Computed values

Within BLYP, a neutral N vacancy in NbCrN (P4/nmm) (24-atom cell, from the pure elements) (remark: doubtful: it includes the strain energy of another functional's geometry) is found to have a defect formation energy of 1.8 eV.
Zr3FeCu (No. 12) was studied in MS-B86bl (remark: doubtful: it includes the strain energy of another functional's geometry), where its enthalpy of formation equals -0.1 eV/atom.
Sn2Ge3C (No. 156) was studied in r2SCAN meta-GGA, where its N(E) within ~0.2 eV of EF equals 0.094 states/eV per atom.
Within GGA-PBEsol, a neutral Mn vacancy in MnAu4Al2 (I4/mmm) (28-atom cell) (remark: doubtful) is found to have a net spin magnetic moment per cell of 3.869 μB.